Computed values

## the third transition state in the aqueous cleavage of the Zr-O bond of Zr(OH)3-OSi(OH)3 (a cluster model of a silicate of Zr) by H3PO4, 3 further explicit waters, etchant at 1 mol/L, a path on which the metal first binds the new group; at this point: Zr-O breaks
ωB97M-V/SMD//B3LYP-D4 results
Wiberg bond order between the central Zr and the leaving O: 0.08